Calculated properties

formula; symmetry; system; theory; result
ordered GeSe0.25S0.75; P-1, #2; chromium atom occupying a germanium lattice site (Cr(Ge)), ordered alloy, Wyckoff position 2i with 2 S and 1 Se neighbors at an average distance of 2.48 Å; r²SCAN+rVV10; "Bader charge of the Cr atom in charge state +1 1.26 e; Bader charge of the Cr atom in charge state 0 1.14 e; Bader charge of the Cr atom in charge state -1 0.98 e"
ordered ZnSe0.25S0.75; P-43m, #215; interstitial chromium atom (Cr(i)), alloy with an ordered atomic arrangement; r2SCAN; "Bader charge of the Cr atom in charge state +3 1.33 e; Bader charge of the Cr atom in charge state +2 1.16 e; Bader charge of the Cr atom in charge state +1 0.85 e; Bader charge of the Cr atom in charge state 0 0.79 e"